Simulation summary

formula & system & method & remark & infrared intensity (per cell, field normal to the surface) [km/mol] \\
\hline
α-cristobalite SiO2(101) with 4.9 single silanols per nm² & band of the torsion of OH bonded to Si (mixed with the C-C stretch of CH3 bonded to C; one mode per cell) at the reacting site after the step O-HfCl3* + tBuOH → O-HfCl2(OtBu)* + HCl (earlier: HfCl4 binds at O-H and loses Cl as HCl), 1.6 nm² cell & DFT (PBEsol) & not checked against measurements; the product may have lower forms & 0.5 \\